r²SCAN+rVV10 gives Sn2As2Te5 (P-3m1, No. 164) ((0001)-plane biaxial strain: +2%, cell clamped out of plane) a lowest q = 0 optical phonon frequency ν_opt (minus sign if imaginary) of -58.80 cm-1.

DFT-r2SCAN gives indium monosulfide (Pnnm, No. 58) (biaxially strained by -4.5% in the (010) plane) a computed E_g of 1.18 eV. In experiments on unstrained InS (orthorhombic, Pnnm), the band gap is 1.9 eV.

MACE-MPA-0 (machine-learned potential) gives In2Zn2HgO6 (R3m, No. 160) (remark: without LO-TO splitting) a highest optical phonon frequency at Γ of 619 cm-1.

DFT-r2SCAN gives Pd2La2GeAs (P-6m2, No. 187) (at p = 2 GPa) a lowest q = 0 optical phonon frequency ν_opt (minus sign if imaginary) of 43.95 cm-1.

DFT (LDA) gives Al4GaAs4Sb (Imm2, No. 44) a volume of 23.5 A^3/atom.

DFT-r2SCAN gives GaInNb4 (C2/m, No. 12) a volume of 18.2 A^3/atom.

DFT-PBEsol predicts that AuPbBi (P3m1) has a density of states N(E) averaged over approximately E_F ± 0.2 eV of 0.473 states/eV per atom and an average electron speed at the Fermi level of 9.718 10⁵ m/s.

BEEF-vdW predicts that CuRbTe (P6_3/mmc, No. 194) (remark: without LO-TO splitting) has a highest optical phonon frequency at Γ of 145 cm-1.

DFT (LDA) predicts that Mg3Sr2O5 (Immm, No. 71) has a one-third of the trace of the high-frequency dielectric tensor of 3.760 and a long-wavelength refractive index n_∞ averaged over polarisation directions of 1.939.

DFT-HSE06 predicts that IrCoHf2Zr2Si4 (C222, No. 21) (using the Zr2Ta2CoIrSi4 cell parameters) has a computed E_g of 0.00 eV.

MS-PBEl predicts that Al3Ag2Sr (P6/mmm, No. 191) has a density of states N(E) averaged over approximately E_F ± 0.4 eV of 0.288 states/eV per atom.

B1WC gives AlBN2 (R3m, No. 160) (at p = 3 GPa) a computed smallest valence-to-conduction band gap at the same k-point of 5.283 eV.

DFT-PBEsol predicts that Cu4PtAl (F-43m, No. 216) has a density of states N(E) averaged over approximately E_F ± 0.2 eV of 0.383 states/eV per atom, a polycrystalline shear modulus in the Voigt-Reuss-Hill approximation of 46.17 GPa, a Young's modulus (Voigt–Reuss–Hill average) of 127.5 GPa, an elastic tensor component C11 of 227.3 GPa, an elastic tensor component C12 of 152.3 GPa and an elastic tensor component C44 of 53.06 GPa.

DFT-HSE06 gives ZrMo2O8 (Pmn21) (+0.8% biaxial strain in the (001) plane) a computed smallest valence-to-conduction band gap at the same k-point of 4.829 eV.

DFT-PBEsol predicts that LaMg6In2 (P4/mmm) has a volume of 24.5 A^3/atom.

DFT-r2SCAN predicts that AlCo3Ti2 (Cmmm, No. 65) has a volume of 12.7 A^3/atom.

DFT (LDA) gives TiTeHI (R3m, No. 160) a volume of 19.2 A^3/atom.

DFT-HSE06 gives Zn4Mg2S2TeSe3 (C2, No. 5) (remark: doubtful: it includes the strain energy of another functional's geometry) an energy relative to the composition-weighted average of MgZn2SSe2 and MgZn2STe2 in their Imm2 forms of 0.467 meV/atom.

DFT-HSE06 predicts that InPt2Y2 (Immm, No. 71) has a Θ_D (elastic) of 236.7 K.

rVV10 gives HfSn3S3Se5 (P3m1) (+1.5% uniaxial strain along [11-20]) a lowest q = 0 optical phonon frequency ν_opt (minus sign if imaginary) of 14.50 cm-1.

DFT-HSE06 gives hexagonal hafnium diboride (remark: doubtful: it includes the strain energy of another functional's geometry) a formation energy of -1.09 eV atom⁻¹. Experiment gives HfB2 (P6/mmm) a formation enthalpy of -80 kcal/mol (298 K).

EAM (force field) gives Co3Al3Ta2 (C222, No. 21) (remark: doubtful: it relaxed to a cell whose proportions differ from the given one's by over 8%) an ω_max(Γ) of the simulation cell of 345.0 cm-1 and an energy relative to the composition-weighted average of TaAl3 and TaCo3 in their I4/mmm forms of -10.89 meV/atom.

PET-OMAD-S+D3(BJ) (machine-learned potential) gives InSnPSe (P3m1, No. 156) a formation energy of -0.19 eV atom⁻¹.

DFT-HSE06 predicts that Zn3La2Ba (P4/mmm, No. 123) has a computed E_g of 0.00 eV.